DFT results

Formula & Space group & Case & Theory & Remark & net magnetization [μB/atom] \\
\hline
MnO2 & Fd-3m & - & N12-SX & not the ground state & 1.00 \\
monoclinic Na3LiNpO5 & #8 & - & DFT-PBEsol & - & 0.10 \\
(1 1 0)-oriented cubic NbMnCoGa surface & #216 & 6.2 Å thick film & HISS & - & 1.16 \\
tetragonal Cu2MnSiS4 & #121 & - & DFT-PBEsol & - & 0.62 \\
(11-20)-oriented hexagonal MnPtGe surface & #187 & 10.6 Å thick film & hybrid DFT (HSE06) & - & 1.41 \\
(1 1 0)-oriented tetragonal ScFeAl2 surface & #123 & 4.1 Å thick film & rMS-RPBEl & - & 0.48 \\
Cr3MnO8 & Cm & - & DFT-PBEsol & - & 0.75 \\
ScCo & Pm-3m & (110) surface, 10.9 Å film & HSE03 & - & 0.25 \\
tetragonal UOS & #129 & - & r2SCAN+SOC & - & 0.62 \\
(11-20)-oriented rhombohedral IrRh2CoAl4 surface & #166 & 4.2 Å thick film & hybrid DFT (HSE06) & - & 0.20 \\
MnPd4 & I4/m & (110) surface, 12.9 Å film & hybrid DFT (HSE06) & not the ground state & 1.08 \\
Mn2CoAl & P4mm & (110) surface, 4.0 Å film & DFT-PBEsol & doubtful: a reported test of magnetic order or of stability may not show what is said of it & 0.10 \\
D022 VPd3 & - & - & DFT-PBEsol & not the ground state & 0.09 \\
(11-20)-oriented rhombohedral FePt3Ni3 surface & #160 & 5.3 Å thick film & DFT-PBEsol & - & 0.87 \\
(1 1 0)-oriented tetragonal RhCoNiAl3 surface & #99 & 4.1 Å thick film & DFT (r2SCAN) & - & 0.18 \\
CsReCl6 & - & (11-20) film, about 14 Å thick (on the ordered crystal's own axes) & DFT-PBEsol & - & 0.25 \\
orthorhombic MnBiS2Cl & #62 & - & r2SCAN+rVV10 & not the ground state & 1.00 \\
CoCu2Al & - & (11-20) film, about 8 Å thick, with Ti for the outermost Al & DFT (r2SCAN) & doubtful & 0.23 \\
(11-20)-oriented rhombohedral LaFe surface & #166 & 3.9 Å thick film & hybrid DFT (HSE06) & doubtful: the result may owe much to the strain of another method's geometry & 0.54 \\
(11-20)-oriented hexagonal MnCoGe surface & #194 & 6.0 Å thick film & DFT-PBEsol & - & 1.14 \\
Rh4CoNi5 & C2/m & (100) surface, 12.8 Å film & hybrid DFT (HSE06) & doubtful: the run may have ended in a false, metastable or unconverged electronic or spin state & 1.19 \\
AgNiO2 & - & (001)-oriented film, thickness ≈ 7 Å, indices referred to the ordered cell, Au substituted for the outermost Ag & HSEsol & - & 0.30 \\
(1 0 0)-oriented monoclinic IrRh2Co4 surface & #12 & 8.5 Å thick film & HSE12s & - & 1.58 \\
tetragonal Ca3Ni2O6 & #139 & - & DFT (r2SCAN) & - & 0.18 \\